Simulation summary

zinc-blende MgSe [F-43m, no. 216] | r2SCAN+rVV10 | energy separation between the two highest valence bands: 0.00 eV
Au1 C2 Ti3 [P6_3/mmc, no. 194] | r²SCAN | bulk modulus B: 189 GPa
Co1 Ir1 Sc1 Si2 [I-4m2, no. 119] | r²SCAN | bulk modulus B: 184 GPa
C10H11BrO3 [Cc, no. 9] | r2SCAN+rVV10 | bromine 4p occupation number per atom: 5.1 | normalized first moment of the occupied Br 4p projected density of states about the VBM: -2.64 eV